{"compound": "ordered Zr0.5Ti0.5NCl", "space_group": "Pmm2", "method": "LDA", "calculated min. direct gap [eV]": 0.962}
{"compound": "TaVC2", "space_group": "P4/mmm", "system": "(110) facet, 10.8 Å thick film", "method": "PBEsol", "avg. NN distance rNN [Å]": 2.089, "slab thickness d between the centres of the outermost atoms [Å]": 8.755, "minimum distance between any two atoms [Å]": 1.966}
{"compound": "Ge5Si", "space_group": "P6_3mc", "system": "neutral germanium on the silicon site, 48-atom host supercell, Ge-rich regime", "method": "PBE", "defect formation energy [eV]": 0.2}
{"compound": "ordered Mg0.5Zn0.5O", "space_group": "P3m1", "system": "neutral magnesium self-interstitial, pure-element reservoirs, 32-atom supercell", "method": "PET-MAD-S 1.6 (machine-learned potential)", "defect formation energy [eV]": 2.2}
{"compound": "ZrTa3C4", "space_group": "Pm-3m", "system": "substitutional boron on the carbon site (next to 4 Ta and 2 Zr), 1 in every 16 substituted", "method": "LDA", "remark": "doubtful", "DOS near EF (about ±0.4 eV) [states/eV per atom]": 0.298}
{"compound": "ordered InTe0.5Se0.25S0.25", "system": "sheet", "method": "r2SCAN", "ionisation energy [eV]": 5.9}
{"compound": "ordered In0.75Ga0.25Se", "space_group": "P2_1/m", "method": "PET-OMat-S+D3(BJ) (machine-learned potential)", "cell volume per atom [Å³ per atom]": 28}
{"compound": "MgSnO2", "space_group": "Pm", "system": "neutral oxygen-site vacancy (site 4 of 6), pure-element reservoirs, 24-atom supercell", "method": "PBEsol+D3(BJ)", "remark": "doubtful: it includes the strain energy of another functional's geometry", "defect formation energy [eV]": 4.1}
{"compound": "GeSb2Se2Te2", "space_group": "R3m", "system": "sheet, 1 layer thick", "method": "PBE+D2", "remark": "doubtful", "ionisation energy [eV]": 5.7}
{"compound": "Y3TlZnP4", "space_group": "P-43m", "method": "HSEsol", "calculated largest spacing between adjacent energy levels near the Fermi level [eV]": 1.454, "calculated E_gap (HOMO-LUMO) [eV]": 1.454}
{"compound": "ordered In0.5GaAl0.5O3", "space_group": "R3", "method": "PW91", "remark": "doubtful: it includes the strain energy of another functional's geometry", "formation energy from the elements [eV per atom]": -2.0}
{"compound": "GaAl2As2P", "space_group": "P3m1", "system": "(11-20) surface, 5.9 Å film", "method": "r2SCAN", "surface formation energy [J m-2]": 0.9}
{"compound": "ordered NbW0.5Mo0.5S4", "space_group": "Cm", "method": "PBE+D3(BJ)", "cell volume per atom [Å³ per atom]": 18}
{"compound": "cubic perovskite CsPbBr3", "method": "r2SCAN", "calculated energy band gap [eV]": 2.0}
{"compound": "Li", "system": "(0001) film, ~10 Å thick", "method": "PBEsol", "a-axis length [Å]": 3.053, "avg. NN distance rNN [Å]": 2.983, "thickness t measured between outermost atomic centres [Å]": 7.260}
{"compound": "polar orthorhombic ZrO2", "system": "(100) facet, 13.1 Å thick film", "method": "optB88-vdW", "ionisation energy [eV]": 7.3}